First-principles data

Calculations on LiGeSbTe3 (P1) with r2SCAN+rVV10 yield a V/N of 28.2 Å^3/atom.
Calculations on the lanthanum zinc oxide La4Zn2O (I4/mmm) with r2SCAN meta-GGA yield a modulus of elasticity in shear of 22 GPa and a Young modulus of 60 GPa.
With r2SCAN meta-GGA, we obtain for a neutral Fe vacancy defect in UFeIr2 intermetallic (P4/mmm) a vacancy-induced change in total magnetic moment of -2.32 μB.
Calculations on RhSbSe (P213) with HSE06 hybrid DFT yield a formation energy of -0.78 eV per atom.
Calculations on Y4InN3 (P63/mmc) with r2SCAN meta-GGA yield a V/N of 17.9 Å^3/atom.
Calculations on the (001) facet of Ba3SrSb2O9 (P-1) with r2SCAN meta-GGA yield a γ_surf of 0.95 J/m2.
With r2SCAN meta-GGA, we obtain for the iron aluminum germanide Fe6AlGe (R-3m) a formation energy of -0.08 eV per atom.
With r2SCAN meta-GGA, we obtain for the (01-11) surface of Pd2In2Ga (P-3m1) an adsorption energy of intact H2S (r²SCAN) of -0.34 eV.
With r2SCAN+D4, we obtain for the (021) facet of yttrium aluminum carbide YAlC (Cmcm) a γ_surf of 1.70 J/m2.
With r2SCAN meta-GGA, we obtain for TaFeP (Pnma) a modulus of elasticity in shear of 158 GPa and a Young modulus of 401 GPa.
Calculations on Mg2PdAl3 intermetallic (R-3m) with r2SCAN meta-GGA yield a modulus of elasticity in shear of 50 GPa and a Young modulus of 126 GPa.
Calculations on the titanium nitride Ti3N2 (R-3c) with GGA-PBEsol yield a magnetic moment per atom of 0.00 μ_B/atom.
Calculations on Mn3Os13 (Amm2) with r2SCAN meta-GGA yield a B0 of 325 GPa.
Calculations on the (001) facet of ordered Hg0.5Cd0.5Te (P-4m2) with r2SCAN+rVV10 (remark: may be polar) yield a γ_surf of 1.05 J/m2.
Calculations on the (001) facet of bismuth indium tantalum oxide Bi3InTa4O16 (P2) (against: CdTe) with r2SCAN+rVV10 yield a semilocal ionization energy of 7.28 eV and an EA (semi-local DFT) of 4.06 eV.
With r2SCAN+rVV10, we obtain for Ga11CrSe30 (P1) a formation energy of -0.46 eV per atom.
Calculations on the lanthanum manganese silicide LaMnSi2 (Cmcm) with r2SCAN meta-GGA yield a modulus of elasticity in shear of 62 GPa and a Young modulus of 149 GPa.
Calculations on Ba3SeO6 (R-3) with r2SCAN meta-GGA yield a V/N of 15.8 Å^3/atom.
Calculations on the (10-1) surface of TlBiP2S6 (P21) with r2SCAN+rVV10 yield an ionization potential (IP) of 6.15 eV.
Calculations on the (001) facet of Zn2SiO4 (Pbca) with r2SCAN meta-GGA yield an ionization potential (IP) of 7.50 eV.
Calculations on the uranium cobalt silicide UCo2Si2 (I4/mmm) with r2SCAN meta-GGA yield a B0 of 154 GPa.
Calculations on the (130) surface of Nb3V (Cmcm) with r2SCAN meta-GGA yield a γ_surf of 2.35 J/m2.
With r2SCAN meta-GGA, we obtain for the scandium indium selenide ScInSe2 (R-3m) a formation energy of -1.36 eV per atom.
Calculations on chalcopyrite BeSiAs2 with rev-vdW-DF2 yield a V/N of 19.1 Å^3/atom.